Calculated properties

Q³ α-cristobalite SiO₂(101) surface (4.9 SiOH nm⁻²), band of the bend of SeH bonded to Hf (mixed with the torsion of OH bonded to Si; one mode per cell) at the reacting site after the step O-HfCl3* + H2Se → O-HfCl2(SeH)* + HCl (earlier: HfCl4 binds at O-H and loses Cl as HCl), lateral cell size 1.6 nm² / r2SCAN+rVV10 (remark: not checked against measurements; the product may have lower forms; less sure, as it couples to atoms that were held) / per-cell infrared absorption intensity for light polarized normal to the surface: 0.8 km/mol
otherwise H-terminated Si(001)-2×1, band of the antisymmetric Si-H stretch of SiH3 bonded to Si (2 modes per cell) at the reacting site after the step SiH3Cl(g) → SiH3* + Cl* (at the two atoms of one dimer (bare Si and bare Si)), lateral cell size 2.4 nm² / PBEsol (remark: not checked against measurements; the product may have lower forms) / per-cell infrared absorption intensity for light polarized normal to the surface: 8.3 km/mol
bare Ru(0001), band of the symmetric Ru-Si stretch of SiH bonded to three Ru (one mode per cell) at the reacting site after the step SiH3* → SiH2* + H* (earlier: SiH4 dissociates at its bond to H), 1.0 nm² cell / r2SCAN+rVV10 (remark: not checked against measurements; other bonds also changed, which the equation doesn't show; the product may have lower forms) / per-cell infrared absorption intensity for light polarized normal to the surface: 2.8 km/mol
(0001)-oriented β-Si₃N₄ with 6.0 NH₂ and 6.0 NH surface species per nm², band of the C-H stretch of CH2 bonded to C and N (mixed with the C-H stretch of CH3 bonded to N; the lower in wavenumber of 2 such; 4 modes per cell) at the reacting site after the step N-H* + Hf(NEtMe)4 → N-Hf(NEtMe)3* + HNEtMe, lateral cell size 1.5 nm² / PBEsol (remark: not checked against measurements; the product may have lower forms; rough, from few k-points) / in-plane infrared intensity Ix + Iy per cell: 710 km/mol